Simulation summary

1. BaAuSb (P63/mmc): r2SCAN+rVV10 Au–Sb nearest-neighbor distance 2.76 Å, Ba–Au nearest-neighbor distance 3.61 Å
2. Ca4Ir8P7 (P21/m): r²SCAN Ir–P nearest-neighbor distance 2.27 Å, Ca–P nearest-neighbor distance 2.73 Å
3. Ba4CaO12Sn3 (Im-3m): r²SCAN Sn–O nearest-neighbor distance 1.98 Å, Ca–O nearest-neighbor distance 2.24 Å, Ba–O nearest-neighbor distance 2.98 Å
4. Au2Ba2H6Hg (C2/m): r²SCAN Au–H nearest-neighbor distance 1.66 Å, Ba–H nearest-neighbor distance 2.75 Å, Hg–H nearest-neighbor distance 2.78 Å
5. Ge8La4Ni3 (Pmm2): r²SCAN Ni–Ge nearest-neighbor distance 2.37 Å, nearest-neighbour Ge–Ge distance 2.57 Å, La–Ge nearest-neighbor distance 3.14 Å
6. C2HfTa (R-3m): r²SCAN Ta–C nearest-neighbor distance 2.24 Å, Hf–C nearest-neighbor distance 2.30 Å
7. CuO6PtTa (P42nm): r2SCAN+U Pt–O nearest-neighbor distance 1.95 Å, Ta–O nearest-neighbor distance 1.97 Å, Cu–O nearest-neighbor distance 1.98 Å
8. Ga2Ge4O14Ra3 (P321): r²SCAN Ga–O nearest-neighbor distance 1.76 Å, Ge–O nearest-neighbor distance 1.77 Å, Ra–O nearest-neighbor distance 2.70 Å
9. Fe2MoAl (P4/mmm): r²SCAN Fe–Al nearest-neighbor distance 2.57 Å, Fe–Mo nearest-neighbor distance 2.59 Å
10. CuSnBi (F-43m): r²SCAN Cu–Bi nearest-neighbor distance 2.87 Å, Cu–Sn nearest-neighbor distance 2.87 Å
11. Ca2MgPd3Si4 (P-4m2): r²SCAN Pd–Si nearest-neighbor distance 2.42 Å, Mg–Si nearest-neighbor distance 2.59 Å, Ca–Si nearest-neighbor distance 3.15 Å
12. C24H34Cl4N2O4Ti (P-1): r2SCAN+rVV10 N–H nearest-neighbor distance 1.02 Å, H–C nearest-neighbor distance 1.08 Å, N–C nearest-neighbor distance 1.30 Å, C–O nearest-neighbor distance 1.31 Å, nearest-neighbour C–C distance 1.38 Å, Ti–O nearest-neighbor distance 1.91 Å
13. CuF9K3Zn2 (C2/m): r2SCAN+U Cu–F nearest-neighbor distance 1.90 Å, Zn–F nearest-neighbor distance 2.00 Å, K–F nearest-neighbor distance 2.80 Å
14. ClLaPo (P4/nmm): r2SCAN+rVV10 La–Cl nearest-neighbor distance 3.03 Å, La–Po nearest-neighbor distance 3.40 Å
15. ScSnTi (P4/nmm): r²SCAN Ti–Sn nearest-neighbor distance 2.91 Å, Sc–Sn nearest-neighbor distance 2.96 Å
16. Cl6Cu2K2Mg (C2/m): r2SCAN+rVV10 Cu–Cl nearest-neighbor distance 2.21 Å, Mg–Cl nearest-neighbor distance 2.49 Å, K–Cl nearest-neighbor distance 3.10 Å
17. Ce2LaMoN5 (I4/mcm): r²SCAN Mo–N nearest-neighbor distance 1.86 Å, Ce–N nearest-neighbor distance 2.40 Å, La–N nearest-neighbor distance 2.84 Å
18. Eu3RuO7 (Cmcm): r²SCAN Ru–O nearest-neighbor distance 1.95 Å, Eu–O nearest-neighbor distance 2.23 Å
19. Al2Au7Mg (I4/mmm): r²SCAN Au–Al nearest-neighbor distance 2.59 Å, nearest-neighbour Au–Au distance 2.88 Å, Mg–Au nearest-neighbor distance 2.88 Å
20. KAcTe2 (P63/mmc): r2SCAN+rVV10 Ac–Te nearest-neighbor distance 3.34 Å, K–Te nearest-neighbor distance 3.58 Å
21. Fe4Hf3P4 (Immm): r²SCAN Fe–P nearest-neighbor distance 2.29 Å, Hf–P nearest-neighbor distance 2.64 Å
22. CaB3O4(OH)3·H2O (P21/c): r²SCAN H–O nearest-neighbor distance 0.97 Å, B–O nearest-neighbor distance 1.36 Å, Ca–O nearest-neighbor distance 2.33 Å
23. As4AuPd3Sr2 (P-4m2): r²SCAN Pd–As nearest-neighbor distance 2.49 Å, Au–As nearest-neighbor distance 2.65 Å, Sr–As nearest-neighbor distance 3.37 Å
24. La6RhZn (I4/mmm): r²SCAN La–Rh nearest-neighbor distance 3.17 Å, La–Zn nearest-neighbor distance 3.17 Å, nearest-neighbour La–La distance 3.53 Å